DFT results

| compound | space group | system | functional | remark | result |
|---|---|---|---|---|---|
| ordered Mg₀.₂₅Zn₀.₇₅O | C2/m, no. 12 | (001) slab, 11.1 Å thin film | r2SCAN meta-GGA | - | ionization potential 6.04 eV |
| TiSTe | P2/m, no. 10 | substitutional I on the Te site, site fraction 1/8 | DFT-LDA | doubtful: it includes the strain energy of another functional's geometry | substitution energy -0.73 eV |